Computed values

With r2SCAN meta-GGA, we obtain for 30° Shockley partial dislocation with an Na interstitial in Ge (space group Fd3̄m) (Burgers vector 1/6⟨112⟩, line along ⟨110⟩, glide plane (111), core structure: glide set, with its core atoms paired along the line, one defect per 16.1 Å of line) a shortest interatomic distance from Na in the bulk crystal (charge state +1) of 2.61 angstrom and a Löwdin charge of Na in the bulk, charge state +1 of 0.76 e.
Calculations on the aqueous oxidation of the Ge-Ge bond of Ge(OGeH3)(GeH3)2-GeH3 (a cluster model of germanium under its native oxide) by peracetic acid (3 further explicit waters, etchant at 1 mol/L, multistep oxidation) with LC-ωPBE-D3(BJ)/SMD//B3LYP-D4 (remark: this method missed its lab check; ωB97M-V's barriers for Ge and SiGe are far above those from measured etch rates) yield a Gibbs free energy of activation ΔG‡ at 25 °C for the greatest climb from the reactants or any previously reached minimum of 128.7 kJ/mol and a per-bond log10 TST rate (rate in s⁻¹) for 1 M etchant at T = 25 °C of -9.8.
Calculations on a Zn atom (neighbours O at 1.97, 2.00 and 2.04 Å; H at 1.67 Å; nearest metal Zn at 2.79 Å; 1.67 Å from the defect) at an O vacancy holding one H (charge +1; as H on metal; the missing O was bonded to 4 Zn; nearest metals Zn at 1.9 Å, Zn at 1.9 Å, Zn at 2.4 Å, Zn at 3.1 Å and Zn at 3.2 Å) in amorphous ternary oxide containing indium and zinc in a mole ratio of 1 to 2 with HSE06 ΔSCF on r²SCAN geometries (remark: not checked against measurements; a learned potential made the glass; without the cell's charged background, about 0.2 eV higher per unit of positive charge) yield a Zn 2p XPS binding energy shift vs. the mean over Zn atoms in the defect-free film of 0.65 eV.
Calculations on O-vacancy defect near the interface between Al₂O₃ and In₀.₅Ga₀.₅As(110) (4.2 Å into the amorphous Al2O3 from interface 2, the lower (110) face of In0.5Ga0.5As against Al2O3, at a site bonded to 3 Al) with HISS (remark: one site in one model; shallow levels aren't counted; includes a wider rearrangement of the stack; a lower structure may be missing) yield a preferred charge state in the p-type limit (Fermi level at the In₀.₅Ga₀.₅As VBM) of 2 e and a stable charge state for the Fermi level at the In₀.₅Ga₀.₅As conduction band minimum of 0.00 e.